Simulation summary

Formula; Space group; System; Method; Remark; Result
TaNb2O6; P21/c; -; HSE06, of the electrons alone, at long wavelengths; -; "real part of the refractive index 2.672; double refraction 0.266"
Cr5B3; I4/mcm; wavelength: 430, thickness: 10; r2SCAN; -; "lowest plasma energy Ep over electric-field directions 4.40 eV; intermediate principal plasma energy normalized to the largest 0.90; reflectivity at 430 nm 53 %; −ε1/ε2 at 430 nm 0.00; L* colour parameter 77; CIE a* 1"
Th2AlH4; I4/mcm; -; r2SCAN, from the optical spectrum; -; Drude plasma frequency 3.37 eV
Ni21Ge2B6; Fm-3m; -; Meep, on r2SCAN; -; "dense-line contrast of the mask 94.4 %; mask ΔBF between two pitches 8.8 nm"
ErFe6Al6; Immm; -; r2SCAN; "4f moments left out; the magnetic order is undecided"; "maximum local magnetic moment 2.33 μ_B; Js 0.77 T; abs((N_↑ − N_↓)/(N_↑ + N_↓)) at EF 0.00 %; FM stabilisation energy against the most favourable competing order 4 meV per magnetic atom"
perovskite CaHfO3; -; -; r2SCAN with the gap of HSE06, with independent particles; -; "imaginary part of the film's refractive index at 365 nm 0.00; film n at 365 nm 2.04"
La3Ir2O; C2/c; -; r2SCAN, from the optical spectrum; -; Drude plasma frequency 1.93 eV
Ta2Ru3Pd3; Pmmm; -; r2SCAN; -; V/N 14.8 Å^3/atom
ZnInGaTe4; I-4; -; r2SCAN with the gap of HSE06, with independent particles; -; "imaginary part of the film's refractive index at 193 nm 2.22; film n at 193 nm 1.67"
L12 ScAl3; Pm-3m; -; linear response in r2SCAN; -; λ 0.20
Sc4SiTe3; R-3m; -; r2SCAN; -; bulk modulus B 67 GPa
Rh2ZrSi; Pnma; -; r2SCAN, from the optical spectrum; -; Drude plasma frequency 2.28 eV
CaMgSn2As4; I-4; -; Boltzmann equation in r2SCAN+rVV10; -; "off-diagonal share of the lattice thermal conductivity at 300 K from r2SCAN Boltzmann transport 7.49 %; κph anisotropy ratio (max/min, 300 K, r2SCAN-BTE) 1.31; 300 K lattice thermal conductivity (LTC) in the lowest-κ direction from r2SCAN Boltzmann transport calculations 1.42 W/m·K; mean fractional phonon linewidth at T = 300 K from r²SCAN Boltzmann transport calculations 2.83 %; direction-averaged lattice thermal conductivity κL at 300 K from dispersion-corrected r2SCAN 1.71 W/m·K"
Ca3CdO4; Cmmm; -; HSE06; -; "calculated minimum direct band gap 4.48 eV; calculated band gap with SOC 4.19 eV; mass density 4.54 g/cm^3; energy relative to competing phases 2 meV atom⁻¹"
(0 0 1)-oriented CaCu6Ge2 surface; P4/mmm; -; r2SCAN; -; surface energy 1.07 J/m2
(2 1 1)-oriented EuRuB4 surface; Pbam; -; r2SCAN; -; surface energy 2.10 J/m2
Mg2Ga2Se4S; P-3m1; -; rev-vdW-DF2; -; magnetic moment 0.00 Bohr magnetons per atom
Zr6CuPb2; P-62m; -; r2SCAN; -; V/N 22.3 Å^3/atom
Bi2Sn2Se5; P-3m1; -; HSE06; -; calculated energy gap 0.59 eV
LiGaSi2Se6; Cc; -; HSEsol; -; ΔEf -0.72 eV/atom
(1 1 1)-oriented Pb2YSbO6 surface; C2/c; -; r2SCAN; -; VBM depth below vacuum 5.58 eV
Ho2Mn2C3; C2/m; -; r2SCAN+DMFT at 600 K with a fixed double counting; with mostly assumed scattering; "DMFT-calculated S²/ρ in the PM phase at 600 K 0.1 μW/(cm K²); electronic thermal conductivity κe in the paramagnetic state at 600 K from DMFT 13.9 W/m·K"
BaTi4O9; P4/n; -; HSE06; -; V/N 15.6 Å^3/atom
Er2SiBr2; P-3m1; temperature: 300, mass of: Si, mass: 72.6; Boltzmann equation in r2SCAN+rVV10, with Si's mass set to 72.6; -; "mean fractional linewidth ⟨Γ/ω⟩ at T = 300 K from the phonon BTE (r2SCAN, one element assigned a different mass) 0.78 %; share of κ_lat due to interband phonon tunnelling at 300 K (r2SCAN, Boltzmann equation, mass substitution on one element) 0.73 %; Γ_4ph/Γ_total of heat-carrying phonons at 300 K (r2SCAN, BTE, mass of one element changed) 8.0 %; phonon mean free path at 50% cumulative lattice thermal conductivity at 300 K (BTE, r2SCAN, one element's mass changed) 36.4 nm"